Calculated properties

Within r2SCAN+rVV10, Ir(100) on top of CaZnF4(001) is found to have a minimum atom–atom distance between film and substrate of 2.12 Å and an interfacial dipole energy of -0.0318 eV. hexagonal La(0001) on top of AlAs(110) was studied in r2SCAN+rVV10, where its minimum atom–atom distance between film and substrate equals 2.99 Å and its interfacial dipole energy equals -1.04 eV. P63/mmc Mg(0001) on P63/mmc InSe(0001) was studied in r2SCAN+rVV10, where its minimum atom–atom distance between film and substrate equals 2.86 Å and its interfacial dipole energy equals -0.419 eV. P42/mnm RuO2(100) on Pm-3m SrTiO3(110) was studied in r2SCAN+rVV10, where its minimum atom–atom distance between film and substrate equals 1.92 Å and its interfacial dipole energy equals 0.735 eV.